First-principles data

rearranged form of amorphous InGaZnO4 with OH, then modified (OH replaced by Cl: 5.2 per nm²), recoil ejection of GaCl from the surface, kick along the outward normal to the group GaCl as a whole with ligands that it shared with its neighbours, which has 3 Ga-O and 1 Cl-In bonds to the surface and whose Ga lies 3.27 Å below the highest atom, 1.16 nm² cell at 0 K / r2SCAN (remark: a learned potential made the glass) / average Bader charge on the bonded O neighbours prior to recoil: -1.27 e